At the r²SCAN level, Sb substituting for Sn in Mg6Ag5Sn (space group Immm) (1 in 4) shows a density of states within about 0.4 eV of the Fermi level of 0.260 states/eV per atom.